Crystal	Symmetry	System	Theory	Remark	Result
tetragonal CoTe	#87	-	GGA-PBEsol	-	volume 18.6 Å³/atom
TiMoTaO6	P-31c	+1.5% uniaxial strain along [11-20]	r²SCAN	-	largest spin moment on one atom 2.417 μB; energy relative to the unstrained cell 2.102 meV/atom; uniaxial stress, positive in tension 4.170 GPa
orthorhombic SnCdPb2Te4	#69	-	GGA-PBEsol	doubtful: it relaxed to a cell whose proportions differ from the given one's by over 8%	volume 31.3 Å³/atom
C2H7N3O2	P-1	-1.2% biaxial strain in the (010) plane	r2SCAN+D3(BJ)	-	computed band gap 3.97 eV